Computed values

1. Sc₂V₂O₇ (space group Fd3̄m, no. 227): HSE06 largest atomic magnetic moment 0.80 μB, μ_0M_s 0.21 T, energy gain of the FM state over the most stable alternative spin configuration 4 meV per magnetic atom
2. TiB3O6 (space group Pnma): HSE06 calculated energy gap 3.02 eV
3. W₂₃Sn₃Bi₃ (space group Pma2, no. 28): r2SCAN+rVV10 mean atomic volume 18.7 Å^3/atom
4. AgVO₂(OH)₂ (001) (space group C2/c, no. 15): r2SCAN+rVV10 γ_surf 0.26 J m-2
5. B₁₀O₉N₄ (space group P6̄, no. 174): r2SCAN density 1.89 g/cm3, decomposition energy ΔE_d (compound minus competing phases) 16 meV per atom, atomisation energy per atom 6.76 eV atom⁻¹
6. Mn16Ni3ZnBi8 (space group P422): r2SCAN weighted surface energy γ̄ (Wulff shape) 0.72 J m-2, fraction of the Wulff shape covered by the predominant {hkl} family 61 %, flatness of the equilibrium crystal shape 1, crystal elongation from the Wulff construction 1.31, equilibrium morphology sphericity 0.88, E_f of a 5 nm nanoparticle 0.048 eV atom⁻¹
7. Sr₃As₂O₆ (space group R3c, no. 161): r2SCAN density 4.70 g/cm3, atomisation energy per atom 4.90 eV atom⁻¹
8. CaNd₂Os₃Si₉ (space group Fmm2, no. 42): r2SCAN mean atomic volume 17.8 Å^3/atom
9. Cs₂Cu₂TiSnO₆ (space group P2/c, no. 13): r2SCAN+rVV10 calculated energy gap 1.46 eV
10. KC5 (space group Pmmm), (001) surface: r2SCAN γ_surf 0.14 J m-2
11. strontium gallium tantalate (Sr₂GaTaO₆) (space group I4/m, no. 87): r2SCAN density 7.07 g/cm3, decomposition energy ΔE_d (compound minus competing phases) -35 meV per atom, atomisation energy per atom 6.19 eV atom⁻¹
12. Ba2Ca3Si2N6 (space group P-1): r2SCAN enthalpy of formation -1.22 eV atom⁻¹
13. LiCu₃TiS₄ (100) (space group P4̄3m, no. 215): r2SCAN (remark: may be polar) γ_surf 1.12 J m-2
14. NbWB (space group Cmcm), (041) surface: r2SCAN γ_surf 3.58 J m-2
15. CuMg2AlTe4 (space group I-4): r2SCAN+rVV10 net magnetization 0.00 μB per atom
16. Zr₂TlB₃ (space group P3̄m1, no. 164): r2SCAN enthalpy of formation -0.77 eV atom⁻¹
17. Ni₃Ga₂Al (space group P2₁2₁2₁, no. 19): r2SCAN net magnetization 0.00 μB per atom
18. GeSiH2Cl2 (space group Pmmn), (102) surface: r2SCAN γ_surf 0.02 J m-2
19. CaCo2B2 (space group Fddd): r2SCAN mean atomic volume 11.9 Å^3/atom
20. LaZr2N4 (space group Pnma), (110) surface: r2SCAN E_vac − E_VBM 3.10 eV
21. Cu₄NiMn₇O₁₆ (space group C222₁, no. 20): r2SCAN+U (remark: the magnetic order is undecided) net magnetization 0.75 μB per atom
22. Sr₃Pb₂SnTe₆ (001) (space group C2/m, no. 12): r2SCAN γ_surf 0.31 J m-2
23. NaBaAgSiO4 (space group P213): r2SCAN enthalpy of formation -2.31 eV atom⁻¹
24. Gd₁₂Al₁₂O₃₅ (space group Pm, no. 6): r2SCAN bulk modulus 196 GPa